Computed values

compound & symmetry & theory & remark & result \\
\hline
HfZrS4 & Pc & r²SCAN & - & hole effective mass (harmonic mean over directions) 0.416 m₀; frequency of the highest optical mode at Γ in the computed cell 380.9 cm⁻¹ \\
MgCd2Cl6 & P-31m & PBE+D3(BJ) & doubtful & hole effective mass (harmonic mean over directions) 1.919 m₀ \\